Simulation summary

crystal; symmetry; case; functional; remark; largest local magnetic moment (spin contribution) [μ_B]
CaCoSb2; -; (101) film, about 8 Å thick (on the ordered crystal's own axes); LDA; doubtful; 0.000
MgVI4; -; two-dimensional crystal; GGA-PBEsol; -; 2.705
NiO2; -; Cl on the O site (Cl_O) in a sheet, substituted fraction x = 1/24; GGA-PBEsol; doubtful: differences from other cells or methods may come from unequal k-meshes, smearings or other settings; 0.183
KCeSiS4; P21; -; PBEsol+D3(BJ); -; 0.916
Cs2NaMnH6; P-3m1; -; vdW-DF-cx; -; 2.054
MgVO3; Cmcm; -; mBJ; -; 0.923
CoNiAuCuN; Pmmm; -; HSE06; -; 2.058
In5Ga2PSb6; Cm; neutral Ga-site vacancy (V_Ga) (site 1 of 2), calculated in a cell of 42 atoms; SCAN; -; 0.113
NiTeO2; R-3m; N substituting for O, 1 in 16; HSE06; -; 1.735
CrSCl; Pmmn; two-dimensional crystal, 2-layer; HSE12; -; 2.961
Fe2Co3Ge; P-3m1; -; r2SCAN+rVV10; -; 3.145
Al2O3; Pbcn; Mo substituting for Al, 12.5% Mo; GGA-PBEsol; doubtful: differences from other cells or methods may come from unequal k-meshes, smearings or other settings; 1.762
Li6Ta6O17N; P1; -; GGA-PBEsol; doubtful: the cell isn't fully relaxed; 0.595
Ruddlesden-Popper Sr3Fe2O6; -; (101)-oriented surface, 3.7 Å thick layer; GGA-PBEsol; not the ground state; 3.570
V2CrGaO6; R3; -; r2SCAN+rVV10; -; 2.437
MnSn4Te5; I4; (110)-oriented surface, 13.8 Å thick layer; EV93; not the ground state; 4.282
NiCO5; P1; -; r2SCAN+rVV10; -; 1.512
Nb4CrN5; I4/m; (100)-oriented surface, 13.7 Å thick layer; r²SCAN; doubtful: the result may have an error that comes from the set-up or the analysis; 2.888
NdScO3; Pnma; (100)-oriented surface, 5.7 Å thick layer; GGA-PBEsol; -; 2.841
KNaSmNbO5; P4/nmm; neutral antisite Na on the K sublattice (Na_K), calculated in a cell of 36 atoms; r²SCAN; doubtful: the cells may be in different spin or electronic states, so their differences needn't come from the stated change; 4.979
Ba2AlTaO6; Fm-3m; W on the Ta site (W_Ta), substituted fraction x = 1/4; GGA-PBEsol; doubtful: differences from other cells or methods may come from unequal k-meshes, smearings or other settings; 0.452
double perovskite Sr2IrCuO6; -; -; HISS; not the ground state; 1.565
GdBiSO2; Cm; -; GGA-PBEsol; -; 6.770
KCoCl3; P63/mmc; (10-10)-oriented surface, 5.9 Å thick layer; SCAN+rVV10; -; 2.642
Mn3As; P21/m; Al substituting for As, 1 in 8; r²SCAN; doubtful; 4.049
BaMnCO3F2; P63/m; -; r2SCAN+rVV10; -; 4.301
Cs2NaCrF6; Fm-3m; (110) surface, 12.2 Å film; HSEsol; -; 2.588
MnCr2O8; -; two-dimensional crystal; SCAN+rVV10; -; 2.614
Ni2PtF8; -; film, in (001) orientation,, around 8 Å in thickness, indices relative to the ordered structure's axes; HSE06; not the ground state; 1.773
CuTa2O6; P-1; (001)-oriented surface, 5.9 Å thick layer; r²SCAN; not the ground state; 0.709
CsCrSe2; R-3m; (11-20)-oriented surface, 5.8 Å thick layer; r2SCAN+rVV10; -; 3.248
ReOCl4; I4; -; GGA-PBEsol; -; 0.699